With r2SCAN+rVV10, we obtain for the band of the Si-O stretch of OH bonded to Hf and Si (one mode per cell) at the reacting site after the step O-H* + HfCl4 → O-HfCl3* + HCl on α-quartz SiO2(0001) with 9.7 geminal silanols per nm² (1.4 nm² cell) (remark: not checked against measurements; the product may have lower forms; less sure, as it couples to atoms that were held) an infrared intensity (per cell, field normal to the surface) of 41 km/mol.